Calculated properties

We ran r2SCAN+rVV10 on LaIn2Bi (P4/mmm) and found that its energy of formation is -0.63 eV/atom.